formula; case; theory; remark; result
Si3N4 layer on the (001) surface of silicon; "N atom (bonded to 3 Si at 1.74 to 1.79 Å; 2.7 Å from the defect's centre; 0.4 Å into the Si from the interface) at an N vacancy with added 2 F (charge 0; spin moment 1 μB; at the interface) in a stack"; PBEsol ΔSCF on HSE06 geometries; "atoms' shifts narrowly missed their lab check; one small model of the interface; includes this model's interface dipole"; "initial-state part of ΔE_B(N 1s) w.r.t. the mean E_B of interior sites in amorphous Si3N4 with the defect absent 0.24 eV; final-state shift ΔE_FS(N 1s) vs. the mean line inside a-Si3N4 without the defect -0.55 eV"
clean TiN(100) surface; "N atom (in C4H12NSi; bonded to 2 C and Si, and to Ti of the surface) of the adsorbed product of the step SiH2(NEt2)2 → SiH2(NEt2)* + NEt2*, coverage 0.86 per nm²"; r²SCAN ΔSCF on r²SCAN+rVV10 geometries; "its lab check passed, but had no case like this; the program warned about the relaxation's electronic state; the product may have lower forms"; initial-state contribution to the substrate-referenced nitrogen 1s binding-energy shift 1.34 eV